- amorphous oxide of In and Ga in the atomic ratio 1:2, O atom (bonded to 2 In and 1 Ga; to 3 In and 1 Ga without the defect; 2.24 Å from the defect) at an O vacancy (charge +2; the missing O was bonded to 2 In and 1 Ga; nearest metals Ga at 2.2 Å, In at 2.5 Å, Ga at 2.5 Å, In at 2.9 Å and In at 3.5 Å): HSE06 on r²SCAN geometries (remark: such values missed their lab check; a learned potential made the glass) ¹⁷O NMR quadrupolar coupling parameter C_Q 4.89 MHz
- amorphous In-Ga oxide (In:Ga = 1:1), O atom (bonded to 2 In and 1 Ga; 1.80 Å from the defect) at interstitial H (charge +1; as a hydroxyl; nearest metals In at 2.7 Å, In at 2.7 Å, In at 2.8 Å, Ga at 3.0 Å and Ga at 3.4 Å): HSE06 on r²SCAN geometries (remark: such values missed their lab check; a learned potential made the glass) ¹⁷O NMR quadrupolar coupling parameter C_Q 3.48 MHz
- amorphous oxide of Ga and Zn in the atomic ratio 2:1, O atom (bonded to 2 Ga and 1 Zn at 1.81 to 2.07 Å), non-defective cell, melt-quench realization 4: LAK on r²SCAN geometries (remark: such values missed their lab check; a learned potential made the glass) ¹⁷O NMR quadrupolar coupling parameter C_Q 4.96 MHz
- amorphous 1:4:1 indium-gallium-zinc oxide, O atom (bonded to 1 In and 2 Ga at 1.85 to 2.10 Å), non-defective cell, melt-quench realization 5: r²SCAN with semicore states (remark: such values missed their lab check; a learned potential made the glass) ¹⁷O NMR quadrupolar coupling parameter C_Q 5.85 MHz